DFT results

La4Pd3Sn [Pmm2] | DFT-r2SCAN | avg. Bader charge (La): 1.37 e | avg. Bader charge (Pd): -1.39 e | avg. Bader charge (Sn): -1.32 e
FeRhIrPd [P4mm] | DFT-r2SCAN | N(EF): 1.03 per eV per atom